Calculated properties

DFT-PBEsol predicts that a (100) slab of Bi2MgSr2 in Cmc2_1 (4.9 Å thin film) has a conduction band minimum below the vacuum level of 3.35 eV.